Computed values

At the rev-vdW-DF2 level, the band of the rock of CH3 bonded to C (the 4th highest in wavenumber of 5 such; one mode per cell) at the reacting site after the step O-SiMe3* + [AlMe2(OiPr)]2 → O-Al2Me3(OiPr)2* + SiMe4 (earlier: SiMe3(NMe2) binds at O-H and loses NMe2 as HNMe2) on α-cristobalite SiO2(101) with 4.9 single silanols per nm² (1.6 nm² cell) (remark: such values missed their lab check in r2SCAN+rVV10; the product may have lower forms) shows a harmonic frequency of 496 cm^-1.